Simulation summary

| Compound | Space group | System | Functional | Remark | Result |
|---|---|---|---|---|---|
| Ba3Mn2WO9 (barium manganese tungsten oxide) | P-3m1, No. 164 | V(Mn)⁰ defect, 30 atoms/cell | DFT (r2SCAN) | - | net magnetic moment of the simulation cell (spin only) 9 μ_B; largest on-site spin moment 2.695 μ_B |
| MgZn6Se7 (magnesium zinc selenide) | R3m, No. 160 | H(i)⁰ defect, 42 atoms/cell | vdW-DF2 | doubtful: the moment doesn't fit the electron count, so bands are partly filled on this k-mesh | net magnetic moment of the simulation cell (spin only) 0.688 μ_B; largest on-site spin moment 0.086 μ_B |
| Fe2PdAl2B2 | Cmmm | (100) surface, 7.2 Å film | DFT-PBEsol | - | surface energy per unit area 2.76 J/m^2 |
| intermetallic ZrNbW4 | F-43m, No. 216 | Ta(Zr) defect, 1 of 4 replaced | MS1 | doubtful: it includes the strain energy of another functional's geometry | ΔE_sub 0.84 eV |
| Ca2PtO4 (calcium platinum oxide) | Pbam, No. 55 | (100) surface plane, slab thickness = 5.7 Å | HISS+SOC | - | CBM depth below vacuum 3.50 eV |
| Zr4HfBN4 | Cm, No. 8 | - | PET-MAD-S 1.6 (machine-learned potential) | - | E_form -1.75 eV per atom |
| antiperovskite Sr3SnO | Pm-3m | P substituting for O, 1 in 7 | r2SCAN+D3(BJ)-ATM | - | ΔE_sub 5.13 eV |
| Fr2BiF6 (francium bismuth fluoride) | P-3m1, No. 164 | (10-11) surface plane, slab thickness = 7.6 Å | PET-MAD-S 1.6 (machine-learned potential) | - | surface energy per unit area 0.45 J/m^2 |